Calculated properties

1. gold indium antimonide Au$_{3}$In$_{4}$Sb$_{2}$ in Immm, #71: HSE06 (remark: doubtful) DOS near E$_{F}$ (about ±0.2 eV) 0.241 states/eV per atom
2. Hf6CuZn5 in Immm, (001) surface, 20.7 Å film: rev-vdW-DF2 DOS near E$_{F}$ (about ±0.2 eV) 0.725 states/eV per atom
3. Mo3GeSi5 in Imm2, (110) surface, 12.2 Å film: v2-sregTM DOS near E$_{F}$ (about ±0.2 eV) 0.313 states/eV per atom
4. Nb2WMo3 in Cmmm, (010) surface, 20.2 Å film: r²SCAN (remark: doubtful) DOS near E$_{F}$ (about ±0.2 eV) 0.551 states/eV per atom
5. IrAl$_{3}$ intermetallic in P6$_{3}$/mmc, #194: r²SCAN+rVV10 DOS near E$_{F}$ (about ±0.2 eV) 0.205 states/eV per atom
6. Ca$_{3}$Mg$_{4}$Y$_{2}$ intermetallic, thin (0001)-oriented layer, roughly 10 angstroms thick, using the ordered phase's crystallographic axes: PBEsol+SOC DOS near E$_{F}$ (about ±0.2 eV) 1.023 states/eV per atom
7. Ag$_{3}$Cu intermetallic in P4/mmm, #123, (110)-oriented surface, thickness t = 4.0 Å: HSE06 (remark: doubtful) DOS near E$_{F}$ (about ±0.2 eV) 0.225 states/eV per atom
8. AgCuNiSn intermetallic in R$\bar{3}$m, #166, (10$\bar{1}$0)-oriented surface, thickness t = 3.8 Å: PBEsol DOS near E$_{F}$ (about ±0.2 eV) 0.547 states/eV per atom
9. Sc$_{4}$AgZn intermetallic in P4/mmm, #123, (110)-oriented surface, thickness t = 4.6 Å: mBEEF DOS near E$_{F}$ (about ±0.2 eV) 1.047 states/eV per atom
10. Co$_{4}$Pt$_{4}$Ni intermetallic in I4/mmm, #139, (110)-oriented surface, thickness t = 11.2 Å: GAM DOS near E$_{F}$ (about ±0.2 eV) 1.290 states/eV per atom, spin polarisation of the electronic states near the Fermi level -77.80 %, highest spin magnetic moment among all atomic sites 2.141 Bohr magnetons
11. LaZnGa$_{3}$ intermetallic, thin (100)-oriented layer, thickness ≈ 9 Å, Al substituted for the outermost Ga: r²SCAN (remark: doubtful) DOS near E$_{F}$ (about ±0.2 eV) 0.459 states/eV per atom
12. MnGaSn in I4/mmm, (001) surface, 18.3 Å film: LDA DOS near E$_{F}$ (about ±0.2 eV) 0.843 states/eV per atom, spin polarisation of the electronic states near the Fermi level -17.02 %, highest spin magnetic moment among all atomic sites 2.069 Bohr magnetons
13. CoAl$_{5}$ intermetallic in P$\bar{3}$m1, #164: HSE06 DOS near E$_{F}$ (about ±0.2 eV) 0.355 states/eV per atom
14. CrIr$_{4}$ intermetallic, thin (110)-oriented layer, roughly 8 Å in thickness, a {210} face of the cubic parent, outermost iridium substituted with cobalt: PBEsol DOS near E$_{F}$ (about ±0.2 eV) 1.390 states/eV per atom, spin polarisation of the electronic states near the Fermi level -4.96 %, highest spin magnetic moment among all atomic sites 1.612 Bohr magnetons
15. Ta$_{3}$V intermetallic in Fm$\bar{3}$m, #225: MVS DOS near E$_{F}$ (about ±0.2 eV) 1.387 states/eV per atom, mean carrier speed at the Fermi energy 4.693 10⁵ m/s
16. CoPd, (0001) film, about 8 Å thick ({111} on the underlying cubic axes), with Ru for the outermost Pd: rMS-RPBEl DOS near E$_{F}$ (about ±0.2 eV) 1.230 states/eV per atom, spin polarisation of the electronic states near the Fermi level 8.81 %, highest spin magnetic moment among all atomic sites 1.967 Bohr magnetons